First-principles data

Crystal & Case & Theory & Average Mo-S bond length to the surface before the kick [angstrom] & Bader charge on the kicked Mo atom before the kick [e] & Average Bader charge on the bonded S neighbours prior to recoil [e] \\
\hline
monolayer of MoS2, with one top S in 16 missing & recoil ejection of Mo from the surface, kick along the outward normal to the Mo atom, which has 6 Mo-S bonds to the surface and lies 1.55 Å below the highest atom, 1.40 nm² cell at 0 K & r²SCAN & 2.41 & 1.13 & -0.56 \\